Formula	Case	Method	Remark	Gain of s electrons in the atom's sphere (relative to the same atom without the defect)
amorphous oxide with a metal composition of In:Ga:Zn = 2:1:1	In atom (with a share of the trapped electrons; neighbours O at 2.13, 2.24, 2.27 and 2.35 Å; nearest metal Zn at 2.73 Å; 3.96 Å from the defect) at interstitial H (charge -1; as a hydroxyl; nearest metals Ga at 2.4 Å, In at 2.7 Å, In at 2.9 Å, Zn at 2.9 Å and In at 3.1 Å)	DFT-r2SCAN	a learned potential made the glass; the structure isn't a minimum in HSE06; it may ionize in a larger cell; metals trap two of the electrons, and in HSE06 such forms are almost never as stable as charge +1; includes a lasting rearrangement of the glass	0.13
amorphous ternary oxide containing indium and gallium in a mole ratio of 1 to 1	In atom (with a share of the trapped electrons; neighbours O at 2.07, 2.21, 2.31 and 2.58 Å; nearest metal Ga at 2.70 Å; 2.06 Å from the defect) at an O vacancy holding one H (charge -1; as H on metal; the missing O was bonded to 4 In; nearest metals In at 2.1 Å, In at 2.3 Å, In at 2.3 Å, In at 2.6 Å and Ga at 3.1 Å)	DFT-r2SCAN	a learned potential made the glass; it may ionize in a larger cell; metals trap two of the electrons, and in HSE06 such forms are almost never as stable as charge +1	0.20
low-density amorphous InGaZnO₄ (5.24 g/cm³)	Zn atom (with a share of the trapped electrons; neighbours O at 2.03, 2.13 and 2.15 Å; nearest metal Ga at 2.51 Å; 1.64 Å from the defect) at an O vacancy holding one H (charge -1; as H on metal; the missing O was bonded to 1 Ga and 2 Zn; nearest metals Zn at 1.6 Å, Ga at 1.7 Å, Zn at 2.1 Å, Zn at 2.8 Å and Zn at 3.7 Å)	DFT-r2SCAN	a learned potential made the glass; it may ionize in a larger cell; metals trap two of the electrons, and in HSE06 such forms are almost never as stable as charge +1	0.08
amorphous ternary oxide containing indium and zinc in a mole ratio of 1 to 3	In atom (with a share of the trapped electrons; neighbours O at 2.11, 2.24, 2.26 and 2.44 Å; nearest metal Zn at 2.74 Å; 1.89 Å from the defect) at an O vacancy (charge 0; the missing O was bonded to 1 In and 3 Zn; nearest metals Zn at 1.7 Å, In at 1.9 Å, Zn at 2.1 Å, Zn at 2.4 Å and Zn at 3.2 Å)	DFT-r2SCAN	a learned potential made the glass; it may ionize in a larger cell	0.15
amorphous oxide with a metal composition of In:Ga:Zn = 2:1:2	In atom (with a share of the trapped electrons; neighbours O at 2.10, 2.14 and 2.14 Å; nearest metal Zn at 2.54 Å; 4.03 Å from the defect) at interstitial H (charge -1; as a hydroxyl; nearest metals Zn at 2.4 Å, In at 2.5 Å, Zn at 2.7 Å, Zn at 2.7 Å and In at 2.9 Å)	DFT-r2SCAN	a learned potential made the glass; metals trap two of the electrons, and in HSE06 such forms are almost never as stable as charge +1; includes a lasting rearrangement of the glass	0.13
amorphous oxide with a metal composition of In:Ga:Zn = 1:3:6	Ga atom (with a share of the trapped electrons; neighbours O at 1.80, 1.81 and 1.83 Å; nearest metal Zn at 3.08 Å; 2.48 Å from the defect) at an O vacancy (charge 0; the missing O was bonded to 1 Ga and 3 Zn; nearest metals Zn at 1.4 Å, Zn at 1.6 Å, Zn at 2.0 Å, Ga at 2.5 Å and Zn at 2.9 Å)	DFT-r2SCAN	a learned potential made the glass	0.06
amorphous In-Ga-Zn oxide (In:Ga:Zn = 5:1:6)	Zn atom (with a share of the trapped electrons; neighbours O at 1.93, 2.00 and 2.07 Å; nearest metal In at 2.54 Å; 1.54 Å from the defect) at an O vacancy (charge 0; the missing O was bonded to 1 In and 3 Zn; nearest metals In at 1.5 Å, Zn at 1.5 Å, Zn at 2.4 Å, Zn at 2.9 Å and In at 3.5 Å)	DFT-r2SCAN	a learned potential made the glass; it may ionize in a larger cell	0.09
amorphous In₂O₃	In atom (with a share of the trapped electrons; neighbours O at 2.24, 2.24, 2.26, 2.32 and 2.41 Å; nearest metal In at 3.04 Å; 1.75 Å from the defect) at an O vacancy (charge 0; the missing O was bonded to 3 In; nearest metals In at 1.5 Å, In at 1.8 Å, In at 3.0 Å, In at 3.6 Å and In at 3.7 Å)	DFT-r2SCAN	a learned potential made the glass	0.08
amorphous oxide with a metal composition of In:Ga:Zn = 4:2:3	In atom (with a share of the trapped electrons; neighbours O at 2.10, 2.25 and 2.25 Å; nearest metal Zn at 2.67 Å; 2.65 Å from the defect) at interstitial H (charge -1; as a hydroxyl; nearest metals Zn at 2.5 Å, In at 2.5 Å, In at 2.5 Å, In at 2.7 Å and Zn at 2.9 Å)	DFT-r2SCAN	a learned potential made the glass; it may ionize in a larger cell; metals trap two of the electrons, and in HSE06 such forms are almost never as stable as charge +1	0.20
amorphous ternary oxide containing indium and gallium in a mole ratio of 2 to 1	In atom (with a share of the trapped electrons; neighbours O at 2.15, 2.23, 2.24, 2.27 and 2.31 Å; nearest metal In at 2.79 Å; 1.99 Å from the defect) at an O vacancy (charge 0; the missing O was bonded to 3 In and 1 Ga; nearest metals In at 1.7 Å, In at 2.0 Å, Ga at 2.2 Å, In at 2.7 Å and Ga at 3.3 Å)	DFT-r2SCAN	a learned potential made the glass; includes a lasting rearrangement of the glass	0.10
amorphous oxide with a metal composition of In:Ga:Zn = 1:3:2	Ga atom (with a share of the trapped electrons; neighbours O at 1.86, 1.87 and 1.89 Å; nearest metal Ga at 2.40 Å; 2.95 Å from the defect) at interstitial H (charge -1; as a hydroxyl; nearest metals Zn at 2.6 Å, In at 2.6 Å, In at 2.7 Å, Ga at 3.0 Å and Ga at 3.1 Å)	DFT-r2SCAN	a learned potential made the glass; metals trap two of the electrons, and in HSE06 such forms are almost never as stable as charge +1	0.10
amorphous ternary oxide containing indium and zinc in a mole ratio of 1 to 2	In atom (with a share of the trapped electrons; neighbours O at 2.15, 2.16, 2.16, 2.33 and 2.37 Å; nearest metal Zn at 2.76 Å; 2.1 Å from the defect) at an O vacancy (charge 0; the missing O was bonded to 2 In and 2 Zn; nearest metals Zn at 1.7 Å, In at 1.8 Å, In at 2.1 Å, Zn at 2.9 Å and Zn at 3.5 Å)	DFT-r2SCAN	a learned potential made the glass; it may ionize in a larger cell	0.06